Simulation summary

Sn2PbCaO6 [Amm2] | DFT (PBE) | electron effective mass: 0.53 electron masses
NbMoSSe3 [P3m1] | DFT-LDA | density of states within about 0.2 eV of the Fermi level: 0.451 states/eV per atom
W4Ta [C2/m] | PET-OMat-S (machine-learned potential) | bulk modulus: 273 GPa
Sb6SSe4Te4, sheet | DFT (PBEsol) | formation energy: -0.18 eV per atom
AlGa5N6 [P31m], +2% [11-20] uniaxial strain, lateral dimensions fixed | DFT (PBE) | hole mass (harmonic mean over directions): 0.434 m_e | energy relative to the unstrained cell: 4.538 meV/atom | uniaxial stress, positive in tension: 6.384 GPa
Pb3ZrHf2O9 [Cm] | DFT (PBEsol) (remark: doubtful) | hole mass (harmonic mean over directions): 0.849 m_e
Ti2LaKO6 [Fm-3m] | DFT (PBE) | calculated band gap: 1.71 eV
Sn2Ag3Au3 [Pmm2], -0.8% strain applied along the [010] axis | DFT (PBEsol) | energy relative to the unstrained cell: 0.428 meV/atom | uniaxial stress, positive in tension: -0.728 GPa
TiSc2SrO6 [Imm2] | MACE-MPA-0+D3(BJ) (machine-learned potential) | shear modulus (Hill average): 44.17 GPa | Young's modulus (Hill average): 117.8 GPa | Poisson's ratio (Hill average): 0.333 | longitudinal speed of sound in a polycrystal: 6.424 km/s | transverse speed of sound in a polycrystal: 3.212 km/s | elastic Debye temperature: 462.7 K
VMoTiN3 [Imm2] | r2SCAN meta-GGA | density of states within about 0.2 eV of the Fermi level: 0.609 states/eV per atom
Au8O3S [P-42m] | r2SCAN+D3(BJ) (remark: doubtful: it includes the strain energy of another functional's geometry) | formation energy: 0.08 eV per atom
beta-K2SO4-type Ba2SiO4, under 8 GPa | HSE06@PBE | calculated band gap: 6.75 eV
Al3O4 [Imma] | DFT (PBE) | lattice constant a: 5.570 Å | lattice constant b: 6.092 Å | lattice constant c: 8.128 Å | density: 3.491 g/cm³ | mean distance to the nearest neighbour: 1.925 Å
Co2NiSi6 [Immm] | DFT (PBE) | volume: 12.9 Å³ per atom
Ti2ScAlO6 [P4/mmm] | r2SCAN meta-GGA | magnetic moment: 0.20 μB per atom
ZrTa2Si2Ge [Cmmm], at 15 GPa | DFT (PBE) | volume: 15.6 Å³ per atom
H2CdGeO4 [Pm] | r2SCAN meta-GGA | electron effective mass: 0.27 electron masses
AlCo2Ti [P4/mmm], ε_biax = -1% in the (001) plane | DFT (PBE) | magnetic moment: 0.25 μB per atom; vs observed: unstrained AlCo2Ti (Fm-3m): saturation moment per atom 0.177 μB (at 4.2 or 5 K)
TiO2-B | DFT (PBE) | energy relative to the Pnma structure: -17.14 meV/atom
Ga6SbBi5 [Pmm2] | r2SCAN meta-GGA | formation energy: -0.05 eV per atom
MgLi [P-6m2], ε_biax = +1.5% in the (10-10) plane | DFT (PBEsol) | volume: 21.3 Å³ per atom
MoNb5C3P3 [P3m1] | DFT (PBE) | density of states within about 0.4 eV of the Fermi level: 0.532 states/eV per atom
Al2NiAg [Pmm2], under 16 GPa | r2SCAN meta-GGA | density of states within about 0.2 eV of the Fermi level: 0.353 states/eV per atom | mean Fermi velocity: 6.870 10⁵ m/s
LuPO4 [P6222] | DFT (PBEsol) | calculated smallest direct gap: 5.328 eV; vs observed: LuPO4 (I41/amd): band gap 8.27 eV (approximate)